{"compound": "amorphous SiO2 with 4.1 OH per nm²", "system": "reaction O-H* + Mo(PhEt)2 → O-Mo(PhEt)(PhEt·H)* (Mo(PhEt)2 = bis(ethylbenzene)molybdenum) at a full inhibitor layer of bis(dimethylamino)dimethylsilane (bound by SiMe2(NMe2)2 + H* → SiC4H12N* + C2H7N; 2.1 per nm²), less one molecule per cell,, 1.45 nm² cell", "method": "HSE06-D3(BJ)//r2SCAN+rVV10", "remark": "not checked against measurements; a lower path may exist; a spectator ligand has slipped on or left its metal; an unconfirmed saddle; one patch of a glass that a learned potential made; the reference layer relaxed to a lower form; the slab has a lower form", "transition-state energy (relative to the separated reactants) [eV]": 1.74, "activation barrier (from the adsorbed state) [eV]": 2.77, "shift of the transition-state energy by the inhibitor (inhibited less uninhibited surface, each at its best site) [eV]": 1.83}